Task: estimate the B2GP-PLYP-D3(BJ)//ωB97X-D3(BJ) result for the gas-phase dissociation InCl2(iPr-amd) → InCl2 + iPr-amd (iPr-amd: N,N'-diisopropylacetamidinato) (remark: not checked against measurements).
Answer: bond dissociation energy at 0 K 3.86 eV

Q: What does RPBE//rev-vdW-DF2 give for Rh(CF3C(O)CC(CF3)O)(CO)2* → Rh(CO)2* + CF3C(O)CC(CF3)O* on Rh(111) (remark: the saddle has no imaginary mode on a rigid slab; the barrier may be far too high, as the path may not begin at the reactant's lowest pose)?
A: The activation barrier from the adsorbed reactant is 0.12 eV.

Task: estimate the r2SCAN+rVV10//rev-vdW-DF2 result for Al(CH3) adspecies on the Al termination of NiAl(100) (remark: the same calculation in rev-vdW-DF2 missed its lab check).
Answer: formation energy (against Al(s), CH4(g) and H2(g)) -0.50 eV

Task: estimate the ωB97M-V//ωB97X-D3(BJ) result for gaseous MgCp(NHtBu) (name: (tert-butylamido)(cyclopentadienyl)magnesium) (remark: the ion is at best metastable).
Answer: Mg 3s share of the extra electron's orbital in the relaxed anion 52 %, share of the extra electron's orbital in the relaxed anion that lies outside the free atoms' occupied shells 38 % and root-mean-square radius of the extra electron's orbital in the relaxed anion 3.1 Å

Q: What does RPBE ΔSCF on r2SCAN+rVV10 geometries give for a C atom (in CO; bonded to O, and to O of the surface) of reacted Cr(CO)6 (split into C4CrO4 (on Ir), CO2 (with O from the slab, with no bond to the surface) and CO (on Ir)) on Ir(111), with a quarter layer of O in fcc hollows (2×2) (coverage 0.98 per nm²) (remark: not checked against measurements; other products may be lower)?
A: The core-level C 1s binding-energy shift (relative to C bonded to O and Cr in gaseous Cr(CO)6, after adding the adsorbate-free surface's work function) is 0.96 eV.

Task: estimate the HSE06 result for Ir at an interstitial site in corundum (Al2O3) (charge -2, spin 1/2, about C1 symmetry, nucleus: O with 4 Al at 1.81 to 2.14 Å, 4.48 Å from the atom with the most spin) (remark: a lower, rearranged state exists).
Answer: isotropic ¹⁷O hyperfine coupling a -10.4 MHz, axial ¹⁷O hyperfine coupling b (A∥ = a + 2b) -2.15 MHz, quadrupole coupling eQVzz/h of ¹⁷O 3.47 MHz, field-gradient asymmetry η 0.43, net spin on the atom (in its Voronoi cell) 0.012 electrons and net s spin on the atom (in its PAW sphere) 0.001 electrons

Q: What does HSE06 give for a pair made of In on the Sn site and Sb on the Sn site in rutile SnO2 (P4_2/mnm) (charge +1, spin 1/2, about Cs symmetry, nucleus: Sn with 6 O at 2.04 to 2.12 Å, 4.88 Å from the atom with the most spin, mean of 2 alike) (remark: the isotropic part lacks core polarization)?
A: The isotropic ¹¹⁹Sn hyperfine coupling a is 12.6 MHz and the axial ¹¹⁹Sn hyperfine coupling b (A∥ = a + 2b) is -0.66 MHz.

Q: What does HISS give for an O vacancy near the interface of ZrO2/SiO2 on Si(001) (0.8 Å into the amorphous SiO2 from interface 3, the second interface of SiO2 with ZrO2, at a site bonded to 1 Si + 2 Zr, Fermi level at the VBM of Si, against O2 molecules) (remark: one site in one model; not converged with the cell's size; not checked against measurements)?
A: The formation energy (charge +2) is 5.29 eV.

Q: What does rev-vdW-DF2 give for an adlayer of NH on Al-terminated D023-ZrAl3(110) (1.47 nm² cell) (remark: not checked against measurements; the surface itself rearranges)?
A: The mean formation energy per adsorbate (12.2 per nm², against NH3(g) and H2(g)) is -0.86 eV and the mean formation energy per adsorbate (14.3 per nm², against NH3(g) and H2(g)) is -0.75 eV.

Q: What does r2SCAN-D4/SMD//B3LYP-D4 give for water-induced Si–O bond scission in aqueous SiF3-OSi(OH)3 (a molecular model of SiO2) (1 further explicit water, in pure water, associative path) (remark: this method missed its lab check)?
A: The Gibbs energy of the fourth transition state relative to the separated reactants (Si-O breaks, 25 °C) is 32.9 kJ/mol and the Gibbs energy of the product complex relative to the separated reactants (25 °C) is 20.9 kJ/mol.

Task: estimate the rev-vdW-DF2 on r2SCAN+rVV10 geometries result for the reaction Si-O + HCl → Si-Cl + H-O of one molecule with one Si-O bond in Hf2Si2O5N2 with an amorphous structure (lowest value found among bonds of this type) (remark: barely checked against measurements; a learned potential made the glass; probably about 0.2 eV too low, to judge by coupled cluster on molecules; the search is unsure in glasses with a metal; the molecule may have easier ways to react; the attacked bond doesn't fully break; a higher saddle may lie on the way).
Answer: transition-state energy (relative to the free gas and the empty glass) 0.64 eV

Task: estimate the RPBE on rescaled r2SCAN geometries result for migration of the He interstitial in W (Pm-3n) (remark: not checked against measurements).
Answer: migration barrier for diffusion in three dimensions (without zero-point energy) 0.10 eV and migration barrier for diffusion in three dimensions (with zero-point energy from r2SCAN) 0.08 eV

Task: estimate the r2SCAN ΔSCF on HSE06 geometries result for an In atom (bonded to 5 O at 2.03 to 2.25 Å; 3.2 Å from the defect's centre; 5.1 Å into the amorphous In3GaZn2O8 from the interface) at an O vacancy with added 2 H (charge +4; 2.3 Å into the amorphous In3GaZn2O8 from the interface) in a stack of a-Al2O3 on a-In3GaZn2O8 (remark: atoms' shifts narrowly missed their lab check; one small model of the interface; includes a wider rearrangement of the stack; an unsure alignment; the passivant doesn't stay bonded at the defect; the defect has rebonded away from its first site).
Answer: core-level In 3d binding-energy shift (relative to the same atom without the defect) 1.15 eV

Task: estimate the r2SCAN on HSE06 geometries result for Pt on Si's site next to interstitial Na in diamond cubic Si (Fd-3m) (charge 0, spin 1/2, about C1 symmetry, nucleus: Na with 9 Si at 2.51 to 2.83 Å and 1 Pt at 2.67 Å, part of the defect, 2.67 Å from the atom with the most spin) (remark: the ground state is unsure).
Answer: quadrupole coupling eQVzz/h of ²³Na -0.85 MHz and net spin on the atom (in its Voronoi cell) 0.008 electrons

Q: What does PBE0-D3(BJ)/SMD//B3LYP-D4 give for Mo-O bond breaking by Cl⁻(aq) in MoO3 modeled as a MoO2(OH)-OMoO2OH cluster (3 additional explicit waters, etchant concentration 1 mol/L, via initial coordination of the entering group to the metal) (remark: this method missed its lab check; the vibrations don't confirm a saddle; the metal has fewer neighbors than in many solids, so may react far more easily than its film; the metal may hold too few waters; ωB97M-V's barriers on metals are below measured ones; forms with a further bridge, which can be much lower, were left out)?
A: The Gibbs energy barrier at 25 °C (largest rise from the reactants or any minimum reached first) is 24.8 kJ/mol and the log10 of the Eyring rate per bond in s⁻¹ (25 °C, 1 mol/L of etchant) is 8.4.

Task: estimate the r2SCAN result for cubic BN (F-43m) with C on 3.12% of the N sites (2.7×10²¹ cm⁻³) (periodic array of neutral dopants, at the undoped r2SCAN lattice, site symmetry -43m, no spin-orbit coupling) (remark: not checked against measurements; another form is close in energy, and other methods may prefer it).
Answer: shift on doping of the lowest level into which the valence band edge splits -0.984 eV, spectral weight of the lowest level into which the valence band edge splits 15 %, shift on doping of the second-lowest level into which the valence band edge splits 0.360 eV and spectral weight of the second-lowest level into which the valence band edge splits 85 %

Q: What does DD-r2SCAN give for a pair made of As on the N site and a N vacancy in GaN (N↑ − N↓ equivalent to 1 μB at q = +2 and 0 μB at q = +1) (remark: one charge is never the lowest (negative U); from an extrapolated curve; such barriers missed their lab check, and real ones can be far lower)?
A: The classical capture barrier from the configuration-coordinate curves (hole capture at charge +1) is 0.00 eV.

Q: What does HSE06 give for a pair made of antisite Si on the C sublattice and N at an interstitial site in 4H-SiC (charge-state-specific ground-state geometry) (remark: not checked against measurements)?
A: The change in formation energy at a hydrostatic volume change of -1.5% (charge +1, Fermi level at the valence band top) is 390 meV, the change in formation energy at a hydrostatic volume change of +1.5% (charge +1, Fermi level at the valence band top) is -386 meV, the change in formation energy at -2% biaxial strain in the (001) plane (charge +1, Fermi level at the valence band top) is 853 meV, the change in formation energy at +2% biaxial strain in the (001) plane (charge +1, Fermi level at the valence band top) is -684 meV, the change in formation energy at -1% strain under uniaxial stress along [100] in the most favourable orientation (charge +1, Fermi level at the valence band top) is 6 meV and the change in formation energy at +1% strain under uniaxial stress along [100] in the most favourable orientation (charge +1, Fermi level at the valence band top) is -232 meV.

Q: What does r2SCAN give for an O atom (bonded to 2 In and 1 Ga at 1.87 to 2.16 Å) in amorphous In-Ga oxide (In:Ga = 3:1) (defect-free, quenched sample 8) (remark: such values missed their lab check; a learned potential made the glass)?
A: The quadrupole coupling C_Q of ¹⁷O is 4.21 MHz and the field-gradient asymmetry η is 0.68.

Task: estimate the LAK on r2SCAN geometries result for a Ga atom (bonded to 4 O; 4.00 Å from the defect) at an O vacancy with one H 4.1 Å away (charge +1; as H on metal; the missing O was bonded to 3 Ga; the metals nearest to the vacant site are Ga at 2.2 Å, Ga at 2.6 Å, Ga at 2.9 Å, Ga at 3.1 Å and Ga at 3.1 Å) in amorphous indium gallium oxide with an atomic In:Ga ratio of 1:5 (remark: such values missed their lab check; a learned potential made the glass).
Answer: quadrupole coupling C_Q of ⁷¹Ga 12.4 MHz

Q: What does TASK give for an interface-adjacent H interstitial in the Al2O3/Al0.25Ga0.75N(0001) heterostructure (5.0 Å into the Al0.25Ga0.75N from interface 2, the N face, (000-1), of Al0.25Ga0.75N against Al2O3, bonded to 1 N at charge +1, bonded to 2 Al + 1 Ga at charge -1) (remark: one site in one model; a metastable level in HSE06; the same calculation in HSE06 missed its lab check)?
A: The transition level above valence band of Al0.25Ga0.75N (0/-1) is 1.37 eV.

Task: estimate the transition-state theory with Eckart tunneling on r2SCAN-D4//ωB97X-D3(BJ) result for the protolysis reaction TaBr5(g) + (CH3)2NNH2(g) → Ta(CH3N(CH3)NH)Br4(g) + HBr(g) (remark: the same calculation in ωB97M-V missed its lab check on rates; overstated, as the saddle lies below the reactants).
Answer: log10 of the rate constant in cm³ molecule⁻¹ s⁻¹ (100 °C, high-pressure limit) -15.0, log10 of the rate constant in cm³ molecule⁻¹ s⁻¹ (200 °C, high-pressure limit) -15.1, log10 of the rate constant in cm³ molecule⁻¹ s⁻¹ (300 °C, high-pressure limit) -15.1 and log10 of the rate constant in cm³ molecule⁻¹ s⁻¹ (400 °C, high-pressure limit) -15.1

Task: estimate the r2SCAN with half a core hole result for an O atom (neighbours Zn at 2.02 Å (which has 4 O), Zn at 2.04 Å (4 O), In at 2.12 Å (5 O), Zn at 2.21 Å (5 O); 2.69 Å from the defect) at an O vacancy (charge +2; the missing O was bonded to 2 In and 1 Zn; nearest metals Zn at 2.1 Å, In at 2.2 Å, In at 2.3 Å, In at 3.3 Å and Zn at 3.5 Å) in amorphous In-Ga-Zn oxide (In:Ga:Zn = 2:1:3) (1 eV broadening, energy scale calibrated to ZnO's measured peak) (remark: such values missed their lab check; a learned potential made the glass).
Answer: onset of the O K-edge absorption (where the cross-section reaches 0.25 Mb) 530.97 eV, centroid of the O K-edge absorption (over 528 to 548 eV) 538.51 eV, peak energy of the O K-edge absorption (1st of 2 peaks) 533.9 eV and peak energy of the O K-edge absorption (2nd of 2 peaks) 539.9 eV

Task: estimate the RPBE//rev-vdW-DF2 result for the reaction Ti(N(CH3)2)3Cp(g) + 33/8 SiH2Cl2(g) → TiSi(s) + 2 SiHCl3(g) + 3 CH3NCH2(g) + 9/8 SiCl2(g) + 5/2 C2H4(g) + 17/8 H2(g) (remark: this method missed its lab check, putting depositions too far uphill).
Answer: electronic reaction energy 4.21 eV, reaction free energy with each gas at 1 bar (200 °C) -0.13 eV, reaction free energy with each gas at 1 bar (300 °C) -0.96 eV and reaction free energy with each gas at 1 bar (400 °C) -1.79 eV